Computed values

We ran HSE03 on a sheet of PdSe6I2 [P-1] (2 layers) and found that its calculated lowest direct bandgap is 1.712 eV.
We ran PET-OMat-S (machine-learned potential) on CoNi2Zn [P4/mmm] and found that its C44 is 110.3 GPa, its Poisson's ratio ν_H in the Hill approximation is 0.307, its speed of sound (longitudinal, polycrystalline) is 5.608 km/s, its shear sound speed (polycrystalline) is 2.961 km/s and its Debye temperature (elastic) is 437.4 K.
We ran PBEsol+DMFT on monoclinic MoTa2CN2 [Pm, #6] and found that its largest long-lived d-shell local moment in the paramagnetic state is 0.047 μB, its largest unscreened (instantaneous) d-shell local moment is 1.693 μB and its mass enhancement m*/m is 1.049.
When rhombohedral RbCsBr2F12 [R-3m, #166] is calculated with LAK (remark: doubtful), the average electron effective mass is 3.62 m_0.
We ran DD-RSH-CAM on andalusite (Al2SiO5) and found that its calculated largest E_g near the Fermi energy is 9.516 eV and its calculated highest occupied to lowest unoccupied eigenvalue gap is 9.516 eV. Measurements on it find a band gap of 9.2 eV (andalusite, 300 K, normal-incidence specular reflectance).
When the (001) surface of Ba2Si [Pnma] (10.0 Å film) is calculated with HSE12s, the ionization energy is 2.05 eV.
We ran DFT (LDA) on the (0001) face of hexagonal BiGa3 [P63/mmc, #194] (t_film = 9.2 Å) and found that its work function Φ is 4.22 eV.
We ran PET-OMat-S (machine-learned potential) on orthorhombic Al4Ag3Cu2 [Fmm2, #42] and found that its shear sound speed (polycrystalline) is 1.998 km/s and its Debye temperature (elastic) is 269.3 K.